{"formula": "Cs2SmF5", "sg": "Pnma", "xc": "G0W0 from r2SCAN", "remark": "4f levels left out", "least direct gap by G0W0 from r2SCAN [eV]": 10.51, "excess of the least direct gap over the band gap by G0W0 from r2SCAN [eV]": 0.04}
{"formula": "Bi12SnO20", "sg": "I23", "case": "start: r²SCAN", "xc": "G0W0 from r2SCAN", "least direct gap by G0W0 from r2SCAN [eV]": 4.30, "excess of the least direct gap over the band gap by G0W0 from r2SCAN [eV]": 0.39}
{"formula": "TlSmF4", "sg": "Pnma", "xc": "G0W0 from r2SCAN", "remark": "4f levels left out", "least direct gap by G0W0 from r2SCAN [eV]": 6.19, "excess of the least direct gap over the band gap by G0W0 from r2SCAN [eV]": 0.00}
{"formula": "ZnIn2SnP4", "sg": "I-42m", "case": "start: r²SCAN", "xc": "G0W0 from r2SCAN", "least direct gap by G0W0 from r2SCAN [eV]": 1.53, "excess of the least direct gap over the band gap by G0W0 from r2SCAN [eV]": 0.00}
{"formula": "strontium metatantalate (SrTa2O6)", "sg": "Pnma", "case": "start: r²SCAN", "measured": "band gap 4.4 eV (orthorhombic)", "xc": "G0W0 from r2SCAN", "least direct gap by G0W0 from r2SCAN [eV]": 5.31, "excess of the least direct gap over the band gap by G0W0 from r2SCAN [eV]": 0.00}
{"formula": "Y3ScO6", "sg": "R-3", "case": "start: r²SCAN", "xc": "G0W0 from r2SCAN", "least direct gap by G0W0 from r2SCAN [eV]": 6.80, "excess of the least direct gap over the band gap by G0W0 from r2SCAN [eV]": 0.00}
{"formula": "zincblende gallium antimonide", "case": "start: r²SCAN", "measured": "band gap 0.73 eV (zincblende, 300 K)", "xc": "G0W0 from r2SCAN", "least direct gap by G0W0 from r2SCAN [eV]": 0.92, "excess of the least direct gap over the band gap by G0W0 from r2SCAN [eV]": 0.00}
{"formula": "Er4Zr3O12", "sg": "P-1", "case": "start: r²SCAN", "xc": "G0W0 from r2SCAN", "remark": "4f levels left out", "least direct gap by G0W0 from r2SCAN [eV]": 6.56, "excess of the least direct gap over the band gap by G0W0 from r2SCAN [eV]": 0.12}
{"formula": "Ca3SnSe4", "sg": "Pmmm", "case": "start: r²SCAN", "xc": "G0W0 from r2SCAN", "least direct gap by G0W0 from r2SCAN [eV]": 2.20, "excess of the least direct gap over the band gap by G0W0 from r2SCAN [eV]": 0.29}
{"formula": "CsTbMgTe3", "sg": "Cmcm", "case": "start: r²SCAN", "xc": "G0W0 from r2SCAN", "remark": "4f levels left out", "least direct gap by G0W0 from r2SCAN [eV]": 3.24, "excess of the least direct gap over the band gap by G0W0 from r2SCAN [eV]": 0.12}
{"formula": "BiZrO4", "sg": "P-1", "case": "start: r²SCAN", "xc": "G0W0 from r2SCAN", "least direct gap by G0W0 from r2SCAN [eV]": 2.49, "excess of the least direct gap over the band gap by G0W0 from r2SCAN [eV]": 0.00}
{"formula": "SrCeN2", "sg": "R-3m", "case": "start: r²SCAN", "xc": "G0W0 from r2SCAN", "least direct gap by G0W0 from r2SCAN [eV]": 1.60, "excess of the least direct gap over the band gap by G0W0 from r2SCAN [eV]": 0.00}